When an O atom (bonded to 3 In and 1 Zn; 3.90 Å from the defect) at an O vacancy holding two H (charge 0; as two H on metals; the missing O was bonded to 3 In and 1 Ga; nearest metals In at 2.2 Å, In at 2.2 Å, In at 2.2 Å, Ga at 2.3 Å and In at 3.1 Å) in a-In–Ga–Zn–O with cation ratio In:Ga:Zn = 4:1:1 is calculated with HSE06 on r2SCAN geometries (remark: such values missed their lab check; a learned potential made the glass), the ¹⁷O C_Q is 1.63 MHz. We ran LAK on r2SCAN geometries on an O atom (bonded to 1 Ga and 3 Zn at 1.92 to 2.06 Å) in amorphous InGaZnO$_4$ (defect-free, quenched sample 6) (remark: such values missed their lab check; a learned potential made the glass) and found that its ¹⁷O C_Q is -0.98 MHz. We ran HSE06 on r2SCAN geometries on an O atom (bonded to 1 Ga and 2 Zn; 2.95 Å from the defect) at an O vacancy holding one H (charge -1; as H on metal; the missing O was bonded to 2 In, 1 Ga and 1 Zn; nearest metals In at 2.1 Å, Zn at 2.1 Å, Ga at 2.1 Å, In at 2.2 Å and Zn at 3.3 Å) in amorphous In-Ga-Zn oxide (In:Ga:Zn = 2:1:3) (remark: such values missed their lab check; a learned potential made the glass; metals trap two of the electrons, and in HSE06 such forms are almost never as stable as charge +1; includes a lasting rearrangement of the glass) and found that its ¹⁷O C_Q is 2.40 MHz. When an O atom (bonded to 1 In and 2 Ga; 3.02 Å from the defect) at an O vacancy holding one H (charge +1; as H on metal; the missing O was bonded to 1 Ga and 2 Zn; nearest metals Zn at 1.9 Å, Ga at 1.9 Å, Zn at 2.3 Å, Zn at 3.5 Å and In at 3.6 Å) in a-In–Ga–Zn–O with cation ratio In:Ga:Zn = 1:1:4 is calculated with LAK on r2SCAN geometries (remark: such values missed their lab check; a learned potential made the glass), the ¹⁷O C_Q is 4.82 MHz. We ran LAK on r2SCAN geometries on an O atom (bonded to 2 In and 1 Zn; 3.02 Å from the defect) at an O vacancy holding two H (charge 0; as two H on metals; the missing O was bonded to 3 In and 1 Zn; nearest metals In at 1.9 Å, In at 2.5 Å, In at 2.5 Å, Zn at 2.6 Å and In at 3.6 Å) in a-In–Ga–Zn–O with cation ratio In:Ga:Zn = 5:1:3 (remark: such values missed their lab check; a learned potential made the glass) and found that its ¹⁷O C_Q is 4.29 MHz. When an O atom (bonded to 2 In, 1 Ga and 1 Zn at 1.90 to 2.41 Å) in a-In–Ga–Zn–O with cation ratio In:Ga:Zn = 3:1:2 (defect-free, quenched sample 1) is calculated with HSE06 on r2SCAN geometries (remark: such values missed their lab check; a learned potential made the glass), the ¹⁷O C_Q is 3.65 MHz. When an O atom (bonded to 3 In and 1 Ga; 2.54 Å from the defect) at an O vacancy holding one H (charge +1; as H on metal; the missing O was bonded to 3 In and 1 Ga; nearest metals Ga at 2.0 Å, In at 2.3 Å, In at 2.4 Å, In at 2.5 Å and In at 2.9 Å) in a-In–Ga–Zn–O with cation ratio In:Ga:Zn = 3:1:1 is calculated with DFT-r2SCAN (remark: such values missed their lab check; a learned potential made the glass), the ¹⁷O C_Q is -1.73 MHz and the asymmetry parameter of the nuclear quadrupole interaction is 0.66. When an O atom (bonded to 2 In, 1 Ga and 1 Zn; 3.35 Å from the defect) at interstitial H (charge -1; as a hydroxyl; nearest metals In at 2.5 Å, In at 2.8 Å, In at 2.8 Å, Ga at 2.8 Å and Zn at 2.9 Å) in a-In–Ga–Zn–O with cation ratio In:Ga:Zn = 10:1:1 is calculated with LAK on r2SCAN geometries (remark: such values missed their lab check; a learned potential made the glass; it may ionize in a larger cell; metals trap two of the electrons, and in HSE06 such forms are almost never as stable as charge +1; includes a lasting rearrangement of the glass), the ¹⁷O C_Q is 1.82 MHz. When an O atom (bonded to 1 In and 3 Zn at 1.92 to 2.10 Å) in a-In-Zn-O (cation ratio In:Zn = 1:5) (defect-free, quenched sample 2) is calculated with r2SCAN with semicore states (remark: such values missed their lab check; a learned potential made the glass), the ¹⁷O C_Q is -1.54 MHz. We ran HSE06 on r2SCAN geometries on an O atom (neighbours Zn at 1.88 Å (which has 4 O), In at 2.07 Å (5 O), In at 2.13 Å (5 O); 2.49 Å from the defect) at interstitial H (charge -1; as H on metal; nearest metals Zn at 1.6 Å, In at 2.1 Å, In at 3.1 Å, In at 3.6 Å and Zn at 3.6 Å) in a-In-Zn-O (cation ratio In:Zn = 2:1) (remark: such values missed their lab check; a learned potential made the glass; usually not the lowest form at this charge) and found that its ¹⁷O C_Q is 5.53 MHz and its asymmetry parameter of the nuclear quadrupole interaction is 0.41. When an O atom (bonded to 2 In and 2 Zn; 2.70 Å from the defect) (the higher in coupling of 2 such) at interstitial H (charge -1; as a hydroxyl; nearest metals Zn at 2.2 Å, Zn at 2.3 Å, In at 2.5 Å, In at 2.6 Å and In at 2.6 Å) in a-In-Zn-O (cation ratio In:Zn = 1:3) is calculated with DFT-r2SCAN (remark: such values missed their lab check; a learned potential made the glass; it may ionize in a larger cell; metals trap two of the electrons, and in HSE06 such forms are almost never as stable as charge +1; includes a lasting rearrangement of the glass), the ¹⁷O C_Q is 4.22 MHz and the asymmetry parameter of the nuclear quadrupole interaction is 0.52. When an O atom (bonded to 2 In and 2 Zn at 1.92 to 2.17 Å) in a-In–Ga–Zn–O with cation ratio In:Ga:Zn = 2:1:1 (defect-free, quenched sample 1) is calculated with DFT-r2SCAN (remark: such values missed their lab check; a learned potential made the glass; the sign means little, as η is near 1), the ¹⁷O C_Q is 1.48 MHz and the asymmetry parameter of the nuclear quadrupole interaction is 0.97. We ran LAK on r2SCAN geometries on an O atom (bonded to 2 Ga and 1 Zn at 1.84 to 2.03 Å) (the lower in coupling of 2 such) in a-Ga-Zn-O (cation ratio Ga:Zn = 5:1) (defect-free, quenched sample 2) (remark: such values missed their lab check; a learned potential made the glass; the sign means little, as η is near 1) and found that its ¹⁷O C_Q is -5.15 MHz. We ran LAK on r2SCAN geometries on an O atom (bonded to 1 In, 2 Ga and 1 Zn; 3.02 Å from the defect) at an O vacancy (charge +2; the missing O was bonded to 1 In and 2 Ga; nearest metals Ga at 2.2 Å, In at 2.6 Å, Ga at 3.0 Å, Zn at 3.4 Å and In at 3.5 Å) in a-In–Ga–Zn–O with cation ratio In:Ga:Zn = 1:3:2 (remark: such values missed their lab check; a learned potential made the glass; includes a lasting rearrangement of the glass) and found that its ¹⁷O C_Q is -2.62 MHz. When an O atom (bonded to 2 Ga and 1 Zn; 2.64 Å from the defect) at interstitial H (charge +1; as a hydroxyl; nearest metals In at 2.4 Å, Ga at 2.5 Å, Ga at 2.6 Å, Ga at 2.8 Å and Ga at 3.0 Å) in a-In–Ga–Zn–O with cation ratio In:Ga:Zn = 1:4:1 is calculated with HSE06 on r2SCAN geometries (remark: such values missed their lab check; a learned potential made the glass), the ¹⁷O C_Q is 5.33 MHz. When an O atom (of a hydroxyl; neighbours Ga at 1.98 Å (which has 5 O), Ga at 2.24 Å (5 O), In at 2.27 Å (6 O); H at 0.973 Å; 0.97 Å from the defect) at interstitial H (charge -1; as a hydroxyl; nearest metals Ga at 2.5 Å, In at 2.5 Å, Ga at 2.5 Å, Ga at 2.8 Å and In at 2.9 Å) in a-In-Ga-O (cation ratio In:Ga = 1:5) is calculated with HSE06 on r2SCAN geometries (remark: such values missed their lab check; a learned potential made the glass; metals trap two of the electrons, and in HSE06 such forms are almost never as stable as charge +1), the ¹⁷O C_Q is -6.44 MHz and the asymmetry parameter of the nuclear quadrupole interaction is 0.23.